DFT results

formula; space group; system; functional; remark; result
Ti₃Co₂NiSi₃; #38; -; DFT (r2SCAN); -; N(E) within ~0.2 eV of E_F 0.669 states/eV per atom
ZrCo₂; #227; -; DFT (LDA); -; N(E) within ~0.2 eV of E_F 1.229 states/eV per atom
CoAg; #221; -; DFT (r2SCAN); -; "N(E) within ~0.2 eV of E_F 1.149 states/eV per atom; mean carrier speed at the Fermi energy 3.438 10⁵ m/s; degree of spin polarisation around E_F -75.39 %; largest atomic spin magnetic moment 2.047 μ_B"
HfVSe₄; #10; -1.5% biaxial strain in the (100) plane; PBE+D3(BJ); doubtful: the average over energy may be far from the value at the Fermi level itself, and can even change the other way; "N(E) within ~0.2 eV of E_F 0.451 states/eV per atom; degree of spin polarisation around E_F 61.93 %"
Ag; Fm-3m; -; rSCAN; -; "N(E) within ~0.2 eV of E_F 0.258 states/eV per atom; mean carrier speed at the Fermi energy 14.68 10⁵ m/s"
SnMoCl₄; #10; -; WC; -; "N(E) within ~0.2 eV of E_F 0.275 states/eV per atom; degree of spin polarisation around E_F -28.20 %; largest atomic spin magnetic moment 1.514 μ_B"
Cu₃PSb; #187; on the lattice of Cu3PAs; rev-vdW-DF2; -; N(E) within ~0.2 eV of E_F 0.649 states/eV per atom
Mn₂HgTe₃; #119; -; DFT (PBEsol); "not the ground state; doubtful"; "N(E) within ~0.2 eV of E_F 0.283 states/eV per atom; degree of spin polarisation around E_F -30.90 %"